defect chalcopyrite zinc thiogallate
functional: HSE06 with spin-orbit coupling where it matters, over all directions
electron effective mass: 0.26 mₑ

stannite copper cadmium germanium sulfide
functional: ensemble Monte Carlo (on r2SCAN's valleys corrected by HSE06)
drop in electron drift velocity from its peak to its value at twice the peak field: 25 %
maximum electron drift velocity: 1.61 10⁷ cm/s
applied field needed to bring electrons to 90% of their highest drift velocity: 21 kV/cm
μe along the field (Monte Carlo): 1000 cm² V⁻¹ s⁻¹
electric field at peak electron drift velocity: 30 kV/cm
average electron energy at 100 kV/cm: 0.501 eV

monoclinic Os3Y2B5 [C2, no. 5], (100) surface plane
functional: r2SCAN
surface energy γ: 1.84 J/m2

orthorhombic Ta3Ti5Ba3LiO21 [Cmc21, no. 36]
functional: r2SCAN
calculated smallest direct gap: 2.77 eV

NiV2O6 [P-1]
functional: HSE06, on the structure from r2SCAN+U
optical permittivity ε_opt: 5.03

orthorhombic ScNdTe3 [Pnma, no. 62]
functional: Boltzmann equation in r2SCAN+rVV10
r2SCAN BTE coherent share of κ_lat at 300 K: 20.60 %
average frequency-normalised phonon linewidth at 300 K (Boltzmann transport, r2SCAN): 4.43 %

ilmenite-type zinc metagermanate [R-3, no. 148]
functional: an optimally tuned hybrid (PBE-based)
tuned short-range exact-exchange mixing parameter: 25.8 %
Wannier spread Ω of the orbital used for tuning: 0.90 Å²

cubic TlLa3C [Pm-3m, no. 221]
functional: r2SCAN
volume per atom: 28.8 Å³/atom